According to HSE06 hybrid DFT, BaGeF [R-3m] has a calculated bandgap of 0.09 eV.
According to HSE06 hybrid DFT, tetragonal PtSe [P42/m] has a calculated bandgap of 0.96 eV.
According to HSE06 hybrid DFT, orthorhombic LaBiSe3 [Pnma] has a calculated bandgap of 1.73 eV.
According to r2SCAN+rVV10, monoclinic Pb4TeBr6 [Cm] has a calculated bandgap of 1.99 eV.
According to r2SCAN+rVV10, orthorhombic Cs2NaAlAs2 [Ibam] has a calculated bandgap of 1.75 eV.
At the r2SCAN+rVV10 level, Cs2PIBr6 [Fm-3m] shows a calculated bandgap of 0.00 eV.
At the HSE06 hybrid DFT level, orthorhombic Mg2NiPdGe2 [Ibam] shows a calculated bandgap of 0.00 eV.
According to HSE06 hybrid DFT, tetragonal Cu2MnAlTe4 [I-42m] has a calculated bandgap of 0.00 eV.
According to HSE06 hybrid DFT, orthorhombic Na2PbAt4 [Cmmm] has a calculated bandgap of 2.93 eV.
According to r2SCAN meta-GGA, monoclinic Pt2B [P21/c] has a calculated bandgap of 0.00 eV.
At the HSE06 hybrid DFT level, MgPu2I6 [C2/m] shows a calculated bandgap of 1.00 eV.
According to r2SCAN meta-GGA, hexagonal Ta2BS [P63/mmc] has a calculated bandgap of 0.00 eV.